| Crystal | System | Method | Remark | Dissociation energy at 0 K [eV] |
|---|---|---|---|---|
| gas-phase RuO₂(OH)₂ fragmentation yielding RuO₂(OH) and OH | - | r²SCAN-D4//ωB97X-D3(BJ) | not checked against measurements | 3.01 |
| the gas-phase dissociation SiH3Ph → SiH3 + Ph | - | B2GP-PLYP-D3(BJ)//ωB97X-D3(BJ) | not checked against measurements | 4.17 |
| splitting of a free SO₂F₂ molecule into neutral SO₂F and F fragments | - | CCSD(T)//ωB97X-D3(BJ) | not checked against measurements | 4.54 |
| splitting of a free WF₅ molecule into neutral WF₄ and F fragments | - | CCSD(T)//ωB97X-D3(BJ) | not checked against measurements | 4.54 |
| gas-phase dissociation Sn(OMe)4 → Sn(OMe)3 + OCH3 | - | PBE0-D3(BJ)//ωB97X-D3(BJ) | not checked against measurements | 2.83 |
| splitting of a free SnBrI₂ molecule into neutral SnI₂ and Br fragments | - | r²SCAN-D4//ωB97X-D3(BJ) | not checked against measurements | 1.79 |
| homolytic cleavage of the Hf–H bond in gaseous HfH | - | ωB97M-V//ωB97X-D3(BJ) | not checked against measurements; an atom's spin-orbit lowering may be too small | 2.76 |
| homolytic cleavage of the Mo–H bond in gaseous MoH | - | ωB97M-V//ωB97X-D3(BJ) | not checked against measurements | 2.36 |
| gas-phase dissociation MoCl(OEt) → Mo(OEt) + Cl | - | r²SCAN-D4//ωB97X-D3(BJ) | not checked against measurements | 4.32 |
| the gas-phase dissociation SiCl3(NSi2H6) → SiCl2(NSi2H6) + Cl | - | PBE0-D3(BJ)//ωB97X-D3(BJ) | not checked against measurements | 4.67 |
| gas-phase dissociation Al(tBu)Cl2 → AlCl2 + tBu | - | r²SCAN-D4//ωB97X-D3(BJ) | not checked against measurements | 2.65 |
| the gas-phase dissociation RhCp(C4H6) → Rh(C4H6) + Cp | ligand: butadiene | r²SCAN-D4//ωB97X-D3(BJ) | not checked against measurements | 4.40 |
| gas-phase dissociation SiPh(OMe) → SiPh + OCH3 | - | B2GP-PLYP-D3(BJ)//ωB97X-D3(BJ) | not checked against measurements | 4.66 |
| the gas-phase dissociation Si(OMe) → Si + OCH3 | - | r²SCAN-D4//ωB97X-D3(BJ) | not checked against measurements | 4.37 |
| gas-phase dissociation nOctSH → CH3CH2CH2CH2CH2CH2CH2CHSH + H | parent molecule: 1-octanethiol | ωB97M-V//ωB97X-D3(BJ) | not checked against measurements | 3.96 |
| gas-phase dissociation Se(NH2)(OiPr) → Se(NH2) + OiPr | - | CCSD(T)//ωB97X-D3(BJ) | not checked against measurements | 2.41 |